formula	space group	system	theory	minimum optical phonon frequency ω_min at the Γ point (imaginary modes negative) [1/cm]
Al₃NiIr₂Ti₃	P6̄2m, hexagonal	+1.5% biaxial strain in the (0001) plane	PBEsol	91.82
antifluorite magnesium silicide	-	+2% biaxial strain in the (001) plane	r2SCAN	245.2